DFT results

[r2SCAN] PrBS₃ (Pna2₁), at T = 600 K: median MFP of heat-carrying phonons = 13 nm, median velocity of the phonons responsible for heat conduction = 2.6 km/s, median τph (heat carriers) = 4.4 ps
[r2SCAN] MnSb₂S₄ (Pnma), at T = 300 K: median MFP of heat-carrying phonons = 16 nm, median velocity of the phonons responsible for heat conduction = 1.8 km/s, median τph (heat carriers) = 9.7 ps